Computed values

ordered In0.5Ga0.5P(110) surface in Pmn21, film thickness 10.7 Å; PBE+D3(BJ); E_vac − E_VBM: 4.66 eV
CuPt-ordered In0.5Ga0.5As(11-20) surface in R3m, film thickness 4.2 Å; PBEsol; E_vac − E_VBM: 5.21 eV